According to r2SCAN+U, iron fluoride (FeF3) [P4332, No. 212] has an E_f of -2.55 eV/atom. In experiments on FeF3 (trigonal, R-3c), the formation enthalpy is -1042 kJ/mol, or -2.7 eV/atom.

According to r2SCAN, copper beryllium oxide (Cu2Be2O5) [C2, No. 5] has an E_f of -1.61 eV/atom.

At the r2SCAN level, the (331) surface of Sc-Au-Al compound ScAu2Al [Fm-3m, No. 225] shows a surface energy of 1.16 J m-2.

At the r2SCAN level, yttrium nickel silicide (YNiSi) [P-6m2, No. 187] shows an atomic volume of 18.1 A^3/atom.

At the r2SCAN level, Sc10Ti13N27 [C2/m] shows an atomic volume of 10.9 A^3/atom.

According to r2SCAN, Ba3B12O2 [I4/mmm, No. 139] has a volumetric mass density of 4.53 g/cm³, a decomposition energy ΔE_d (compound minus competing phases) of 15 meV atom⁻¹ and an E_coh of 6.09 eV/atom.

At the r2SCAN+U level, Cu2OsSbO6 [R-3, No. 148] shows an atomic volume of 10.7 A^3/atom.

At the r2SCAN+rVV10 level, Y2Te2S [Pnma, No. 62] shows an atomic volume of 27.1 A^3/atom.

At the r2SCAN+U level, Sr2Ti2AsF5 [P4/nmm, No. 129] shows a maximum local magnetic moment of 1.44 Bohr magnetons, a magnetic polarization J of 0.00 T and a magnitude of the spin polarisation P at the Fermi energy of 0.00 %.

According to r2SCAN, Ti2SiO6 [P2] has an E_f of -3.17 eV/atom.

At the r2SCAN level, lanthanum iron oxide (La2Fe3O7) [P21, No. 4] shows an atomic volume of 14.1 A^3/atom.

According to r2SCAN+U, LuMnO3 [P63cm] has a volumetric mass density of 7.72 g/cm³ and a decomposition energy ΔE_d (compound minus competing phases) of -35 meV atom⁻¹.

At the r2SCAN level, Ni3AlSn [P4/nmm] shows an atomic volume of 13.3 A^3/atom.

At the r2SCAN+U level, NiGe2O5 [P63/mmc, No. 194] (remark: the magnetic order is undecided) shows a net magnetization of 0.25 μ_B/atom.

According to the RPA on formation and cohesion (on r2SCAN's orbitals), copper tantalum fluoride (CuTaF6) [I4/m, No. 87] has an atomisation energy per atom within the random phase approximation (RPA) of 4.70 eV/atom and an energy of formation from the elements within the RPA of -2.74 eV/atom.

According to B3LYP, dysprosium titanium oxide (Dy2Ti2O7) [C2/m, No. 12] has a volumetric mass density of 5.34 g/cm³. Measurements on Dy2Ti2O7 (Fd-3m) find a density of 6870 kg/m³.

At the r2SCAN+U+rVV10 level, Ti2O3(NO3)2 [C2/m, No. 12] shows an E_f of -1.64 eV/atom.

At the r2SCAN level, MnIr4Ga3 [R-3m] shows a volumetric mass density of 15.47 g/cm³, an E_coh of 5.53 eV/atom and a DOS at E_F of 0.176 per eV per atom.

At the r2SCAN level, the Mn-Ir-Pd-Zn compound Mn2IrPd2Zn [P4/mmm, No. 123] shows an atomic volume of 14.1 A^3/atom.

At the r2SCAN+U level, gadolinium vanadium oxide (Gd2VO5) [P21/c, No. 14] shows an atomic volume of 11.8 A^3/atom.

According to r2SCAN, the (100) surface of LiFe4N4 [P-4] has a surface energy of 0.72 J m-2.

At the r2SCAN+U level, Ba2Sr6Ti5Re3O24 [P4/mmm, No. 123] shows a net magnetization of 0.00 μ_B/atom.

At the r2SCAN level, hafnium niobium oxide (Hf2NbO6) [P21/c, No. 14] shows an E_f of -3.44 eV/atom.

At the HSE06 level, GeS2 [C2, No. 5] shows a computed band gap of 3.88 eV. In experiments on GeS2 (amorphous, glass), the optical gap is 3.2 eV (approximate).

At the r2SCAN+U+rVV10 level, Y2BiNiO6 [P21] shows a volumetric mass density of 7.10 g/cm³ and a decomposition energy ΔE_d (compound minus competing phases) of 88 meV atom⁻¹.

At the r2SCAN+U level, SrLaFeMoO6 [P21, No. 4] (remark: the magnetic order is undecided) shows a maximum local magnetic moment of 3.51 Bohr magnetons, a magnetic polarization J of 0.27 T and an energy gain of the FM state over the most stable alternative spin configuration of -34 meV per magnetic atom.

According to r2SCAN+rVV10, Ti2OSe2 [I4/mmm, No. 139] has a volumetric mass density of 4.67 g/cm³, a decomposition energy ΔE_d (compound minus competing phases) of 67 meV atom⁻¹, an E_coh of 5.55 eV/atom and a DOS at E_F of 0.07 per eV per atom.

At the r2SCAN level, silver gallium aluminum telluride (Ag2GaAlTe4) [I-4, No. 82] shows an atomic volume of 30.7 A^3/atom.

According to r2SCAN, manganese gold silicide (MnAuSi2) [P4/mmm, No. 123] has a maximum local magnetic moment of 4.15 Bohr magnetons, a magnetic polarization J of 0.06 T, a magnitude of the spin polarisation P at the Fermi energy of 3 % and an energy gain of the FM state over the most stable alternative spin configuration of -18 meV per magnetic atom.

At the r2SCAN level, Cr3SiP2 [Pnma] shows an atomic volume of 13.9 A^3/atom.

According to r2SCAN, nickel gold sulfide (NiAu4S3) [C2/m, No. 12] has an atomic volume of 25.2 A^3/atom.

According to r2SCAN, MnAu2Sn3 [P63/mmc] has an atomic volume of 22.2 A^3/atom.